Simulation summary

| Formula | Symmetry | System | Functional | Remark | Surface energy [J m⁻²] |
|---|---|---|---|---|---|
| ordered Ga0.5Al0.5P0.5As0.5(11-20) | No. 156 | 9.8 Å film | DFT (PBEsol) | - | 0.7 |
| CdZnTe2 | R3m | (11-20) surface, 4.5 Å film | PBEsol+D3(BJ) | doubtful: it includes the strain energy of another functional's geometry | 0.4 |
| Ga2AlP3(100) | No. 44 | 5.8 Å film | PET-OMAD-S (machine-learned potential) | - | 1.0 |
| perovskite lanthanum scandium oxide(001) | - | 11.3 Å film | DFT (PBE) | doubtful: it includes the strain energy of another functional's geometry | 1.1 |
| AgCuNiSn | Pmn21 | (100) surface, 8.7 Å film | SevenNet-l3i5 (machine-learned potential) | - | 1.0 |
| TiCo2Al(110) | No. 123 | 8.3 Å film | DFT (PBEsol) | - | 2.0 |
| TiNbO4 | Cmmm | (010) surface, 13.5 Å film | DFT (PBE) | doubtful: it includes the strain energy of another functional's geometry | 0.4 |
| ordered Zr0.5Ti0.5O2(010) | No. 11 | 7.2 Å film | DFT (PBEsol) | - | 0.7 |